First-principles data

Q: What does PET-OMat-S (machine-learned potential) give for the (100) surface of B₂AlN₃ (No. 119) (slab thickness = 4.1 Å)?
A: The specific surface energy is 2.30 J m-2.

Task: estimate the PET-OMAD-S+D3(BJ) (machine-learned potential) result for the (100) surface of Ga2Al3P2As3 (Imm2) (6.0 Å film).
Answer: specific surface energy 1.12 J m-2

Task: estimate the EAM (force field) result for the (110) surface of CoCuAl2 (Cmme) (8.5 Å film).
Answer: specific surface energy 1.33 J m-2

Task: estimate the DFT (PBEsol) result for the (110) surface of TiTaSi4 (F222) (8.3 Å film).
Answer: specific surface energy 2.71 J m-2

Q: What does PET-OMat-S (machine-learned potential) give for the (010) surface of CoAuInBi (No. 31) (slab thickness = 21.3 Å)?
A: The specific surface energy is 0.64 J m-2.

Q: What does PET-OMat-S (machine-learned potential) give for the (11-20) surface of InAl2P2As (P3m1) (4.0 Å film)?
A: The specific surface energy is 0.51 J m-2.

Task: estimate the r2SCAN meta-GGA result for the (110) surface of ordered W₀.₈Mo₀.₂ (No. 12) (slab thickness = 8.5 Å) (remark: doubtful: it includes the strain energy of another functional's geometry).
Answer: specific surface energy 3.73 J m-2

Task: estimate the PET-MAD-S 1.6 (machine-learned potential) result for the (001) surface of rock-salt scandium antimonide (slab thickness = 5.9 Å).
Answer: specific surface energy 0.58 J m-2